First-principles data

Formula, Symmetry, System, Theory, Remark, Result
hexagonal V4ZnCuC2, P-6m2, -, SCAN, -, electronic density of states near the Fermi level (within about 0.2 eV) 0.707 states/eV per atom
rhombohedral Zn2AlIn3O8, R-3m, -, DFT-PBEsol, -, electron band mass 0.21 mₑ
FeAlGa, Fdd2, -, DFT-r2SCAN, -, volumetric mass density 6.717 g/cm3; mean NN distance 2.481 Å; cell parameter a 4.572 Å; length of lattice vector b 8.482 Å; c lattice constant 7.779 Å; mean bond length at the Al site for 10-fold coordination 2.570 Å
rhombohedral MgZnS2, R-3m, -, N12, without LO-TO splitting, maximum zone-center phonon frequency (no LO-TO splitting) 467 cm⁻¹
rhombohedral LuScAsTe, R3m, -, DFT-PBEsol, -, ρ(300 K) 33 μΩ cm
rhombohedral BaNiCu2, R3m, -, DFT-PBEsol, -, electronic density of states near the Fermi level (within about 0.2 eV) 0.559 states/eV per atom; average Fermi velocity 4.751 10⁵ m/s; Voigt–Reuss–Hill shear modulus 24.88 GPa; isotropic Young's modulus in the Voigt–Reuss–Hill (VRH) scheme 66.19 GPa; elastic stiffness coefficient c11 150.3 GPa; elastic stiffness coefficient c12 56.44 GPa
trigonal Zn3Cd2HgTe6, P3m1, -, PET-MAD-S 1.6 (machine-learned potential), -, elastic stiffness coefficient c44 15.76 GPa; ν_VRH 0.312; isotropic aggregate VP 3.308 km/s; isotropic aggregate VS 1.730 km/s; elastic-constant Debye temperature TD 181.9 K
rhombohedral Ca2Mg3Pd, R-3m, -, optPBE-vdW, -, cell volume per atom 25 A^3/atom
monoclinic Rb2KCu3Cl6, C2/m, -, DFT-r2SCAN, -, volumetric mass density 2.200 g/cm3; mean NN distance 2.378 Å; cell parameter a 8.642 Å; length of lattice vector b 14.98 Å; c lattice constant 7.714 Å; lattice angle β of the conventional cell 112.0 °
rhombohedral Hf2GaO, R3m, -, MACE-MPA-0 (machine-learned potential), doubtful: it relaxed to a cell whose proportions differ from the given one's by over 8%; without LO-TO splitting, maximum zone-center phonon frequency (no LO-TO splitting) 320 cm⁻¹
orthorhombic VWTi2Si4, Pmm2, -, DFT-PBEsol, -, E_f -0.4 eV/atom
FePtNi4, P2/m, -, PBEsol+DMFT, -, calculated band gap 0.0 eV
orthorhombic Ca2TiO4, Pbam, -, vdW-DF-cx, -, E_f -3.5 eV/atom
monoclinic HfSn2S5Se, Cm, -, rVV10, without LO-TO splitting, maximum zone-center phonon frequency (no LO-TO splitting) 309 cm⁻¹
ScGaN2, P2/m, -, PET-OMAD-S (machine-learned potential), -, cell volume per atom 10 A^3/atom
tetragonal CaRuRhAs2, I-4m2, -, PET-MAD-S 1.6 (machine-learned potential), -, Voigt–Reuss–Hill shear modulus 31.65 GPa; isotropic Young's modulus in the Voigt–Reuss–Hill (VRH) scheme 82.55 GPa; elastic stiffness coefficient c11 175.1 GPa; elastic stiffness coefficient c12 68.54 GPa; elastic stiffness coefficient c13 52.61 GPa; elastic stiffness coefficient c33 56.73 GPa
rhombohedral HgSc4As4Se, R3m, -3% uniaxial strain along [11-20], SevenNet-l3i5 (machine-learned potential), -, strain energy Es 1.135 meV/atom; uniaxial stress σ (positive in tension) -0.439 GPa
monoclinic In2BiSbSe4, P2/m, -1.6% biaxial strain in the (001) plane, HSEsol, -, calculated band gap 0.0 eV
tetragonal Mg6GaSn, P4/mmm, -, DFT-PBEsol, -, electronic density of states near the Fermi level (within about 0.2 eV) 0.435 states/eV per atom
CaRu2P2, I4/mmm, -, DFT-r2SCAN, -, cell volume per atom 16 A^3/atom
trigonal Sc2Tl2SSe3, P3m1, -, MS2, doubtful: it includes the strain energy of another functional's geometry, E_f -1.4 eV/atom
tetragonal Li2HgI4, I-42m, at 0.5 GPa, DFT-PBEsol, without LO-TO splitting, maximum zone-center phonon frequency (no LO-TO splitting) 315 cm⁻¹
trigonal Zr3PtS4Se4, P3m1, -, rVV10, -, calculated band gap 0.5 eV
1T-manganese diselenide, -, -, r2SCAN+rVV10, -, lowest Γ-point phonon frequency excluding acoustic modes (imaginary reported as negative) 139.5 cm⁻¹
rhombohedral CaTaN2, R-3m, -, DFT-r2SCAN, -, cell parameter a 3.164 Å; c lattice constant 16.63 Å; volumetric mass density 8.605 g/cm3; mean NN distance 2.236 Å
cubic NiSn, P213, -, DFT-PBEsol, without LO-TO splitting, maximum zone-center phonon frequency (no LO-TO splitting) 195 cm⁻¹
monoclinic Mg8SeSTe6, Pm, -, DFT-HSE06, -, calculated band gap 3.3 eV
orthorhombic Ti3TaIr2, Cmmm, -, DFT-HSE06, doubtful: it includes the strain energy of another functional's geometry, E_f -0.8 eV/atom
monoclinic GaCl2I, C2/m, -, GLLB-SC, -, calculated min. direct gap 4.889 eV
trigonal RbPbSbCl6, P312, -, DFT-PBEsol, -, elastic stiffness coefficient c13 8.73 GPa; elastic stiffness coefficient c33 9.80 GPa; elastic stiffness coefficient c44 5.38 GPa; ν_VRH 0.351; isotropic aggregate VP 2.264 km/s; isotropic aggregate VS 1.086 km/s
trigonal InAlPAs, P3m1, +4.5% shear strain between [1-100] and [0001], DFT-PBEsol, doubtful, average high-frequency dielectric constant 10.41; long-wavelength refractive index n∞ averaged over polarisation directions 3.226
rhombohedral NbMo4, R-3m, on the lattice of VMo4, PET-OMat-S (machine-learned potential), without LO-TO splitting, maximum zone-center phonon frequency (no LO-TO splitting) 266 cm⁻¹